Relaxed structures from a DFT study of the aqueous cleavage of the Si-N bond of SiF3-NHSiH3 (a cluster model of silicon nitride) by water; 1 further explicit water

They can include metastable forms and fragments. Learned potentials proposed many of the starting structures.

The reactants' complex (3 F, 8 H, 1 N, 2 O and 2 Si atoms, singlet), relaxed in B3LYP-D4 in a continuum of water:
16
pbc="F F F"
F 0.053 2.05 -1.22
Si -0.939 0.821 -0.981
F -1.855 0.767 -2.283
F -1.865 1.316 0.22
N -0.209 -0.639 -0.686
Si -0.004 -2.053 -1.687
O 0.97 -0.64 1.951
O 0.89 2.122 2.148
H 0.217 -0.714 0.262
H 1.432 -2.41 -1.77
H -0.528 -1.737 -3.035
H -0.743 -3.208 -1.121
H 0.938 0.338 2.076
H 0.364 -0.997 2.617
H -0.02 2.457 2.143
H 1.301 2.525 1.366

The products' complex (3 F, 8 H, 1 N, 2 O and 2 Si atoms, singlet), relaxed in B3LYP-D4 in a continuum of water:
16
pbc="F F F"
F 2.814 -0.381 -1.392
Si 1.277 0.194 -1.474
F 0.755 -1.072 -0.467
F 1.826 1.494 -2.445
N -0.594 0.271 1.86
Si -1.628 -1.146 1.309
O 0.285 -0.372 -2.686
O 0.779 1.265 -0.28
H -0.024 0.681 1.067
H -2.105 -0.805 -0.04
H -0.789 -2.351 1.384
H -2.734 -1.191 2.286
H 0.324 0.155 -3.497
H -1.162 1.042 2.239
H 0.908 2.205 -0.471
H 0.067 0.012 2.606

An intermediate (3 F, 8 H, 1 N, 2 O and 2 Si atoms, singlet), relaxed in B3LYP-D4 in a continuum of water:
16
pbc="F F F"
F -1.562 1.226 -0.945
Si -0.99 -0.292 -0.804
F -2.441 -0.867 -0.203
F -1.151 -1.116 -2.198
N -0.093 -0.815 0.541
Si -0.707 -1.577 1.98
O 0.653 0.349 -1.578
O 1.919 2.148 -0.218
H 0.918 -0.691 0.52
H -1.689 -0.722 2.693
H -1.352 -2.884 1.703
H 0.462 -1.802 2.866
H 0.606 0.617 -2.511
H 1.155 1.081 -1.078
H 1.464 3.006 -0.207
H 2.807 2.34 -0.56

An intermediate (3 F, 8 H, 1 N, 2 O and 2 Si atoms, singlet), relaxed in B3LYP-D4 in a continuum of water:
16
pbc="F F F"
F -1.759 -1.717 0.215
Si -0.984 -0.271 0.531
F -2.4 0.538 0.573
F -0.459 -0.812 1.979
N -0.119 1.442 0.996
Si 1.69 1.5 0.883
O -0.034 -0.288 -0.799
O -0.172 -2.293 -2.616
H -0.513 2.164 0.379
H 2.217 0.176 1.26
H 2.032 1.871 -0.502
H 2.149 2.535 1.834
H -0.05 -3.169 -2.216
H -0.121 -1.053 -1.426
H -0.428 1.715 1.937
H -1.05 -2.337 -3.028
